Computed values

SmAlO3 perovskite / r2SCAN / shear modulus of elasticity: 125 GPa / elastic modulus (E): 309 GPa; vs experimental value: shear modulus 123 GPa (perovskite, isotropic aggregate)